DFT results

[DFT-r2SCAN] tetragonal CaScSn [P4/nmm, tetragonal]: electronic DOS at the Fermi energy = 0.16 per eV per atom
[DFT-r2SCAN] cubic CoGaNbRu [F4̄3m, cubic]: logarithmic derivative of the magnetic moment with respect to volume = 1.40, inverse volume compressibility = 215 GPa